First-principles data

Cs1 F6 K2 W1 (P2₁/c) by r2SCAN+U → d_NN(W–F) 2.07 Å, d_NN(K–F) 2.60 Å, d_NN(Cs–F) 2.80 Å
As3 Sb4 (R3̄m) by r2SCAN+rVV10 → d_NN(Sb–As) 2.73 Å, Sb–Sb nearest-neighbor distance 2.86 Å
F6 K1 Rb2 Tb1 (P2₁/c) by r2SCAN → d_NN(Tb–F) 2.19 Å, d_NN(K–F) 2.59 Å, d_NN(Rb–F) 2.79 Å
Al3 Fe1 Ge2 Y3 (P6̄2m) by r2SCAN → d_NN(Fe–Al) 2.61 Å, d_NN(Al–Ge) 2.78 Å, d_NN(Y–Fe) 2.85 Å
Au6 Ca2 In3 (Cmmm) by r2SCAN → Au–Au nearest-neighbor distance 2.70 Å, d_NN(Au–In) 2.78 Å, d_NN(Ca–Au) 3.03 Å
Mn2 Si1 Ti1 (P4/mmm) by r2SCAN → d_NN(Mn–Si) 2.56 Å, d_NN(Mn–Ti) 2.56 Å
Au3 Cu1 La2 (Fmmm) by r2SCAN → d_NN(Cu–Au) 2.56 Å, d_NN(La–Au) 3.24 Å
TiTe2 (P63mc) by r2SCAN+rVV10 → d_NN(Ti–Te) 2.76 Å